Calculated properties

According to HSE06, the (100) surface of AlSnS2 in I4/mcm (15.6 Å film) (remark: doubtful) has an E_vac − EF of 4.44 eV. According to PBEsol, a neutral Ca-site vacancy (site 2 of 2) in LiCa2AgCl6 in No. 146 (30 atoms per supercell) has a maximum local spin moment of 0.316 Bohr magnetons. According to PBEsol, a (010)-oriented La2Mn2CGe2 surface in No. 12 (10.2 Å thick film) (remark: doubtful) has an avg. NN distance rNN of 2.207 Å, a geometric slab thickness excluding atomic radii of 8.134 Å and a shortest nearest-neighbor distance of 1.794 Å. At the r2SCAN+SOC level, a (110)-oriented BaCa2Mg surface in No. 99 (5.8 Å thick film) shows an E_vac − EF of 2.59 eV. At the MACE-MPA-0 (machine-learned potential) level, K2Ca2AsP in No. 99 shows an E_mix (ref. KCaAs and KCaP, both P4/nmm) of 6.105 meV/atom. At the r2SCAN+D3(BJ) level, an isolated sheet of Nb2CSe2 in No. 166 (layer count 2) (remark: doubtful: the differences between the cells may be largely numerical noise or rounding) shows an E_vac − EF of 5.18 eV. At the PBEsol level, Ba4Bi7Sb in P2/m shows an average volume per atom of 34.7 Å³ per atom. According to PBEsol, Y5Cd in P4/mmm has an elastic tensor component C33 of 62.05 GPa, an elastic tensor component C44 of 34.12 GPa, a Hill-averaged Poisson ratio of 0.276, a polycrystalline longitudinal sound velocity of 3.822 km/s, a vt (polycrystal) of 2.125 km/s and a Debye temperature derived from elastic moduli of 229.2 K.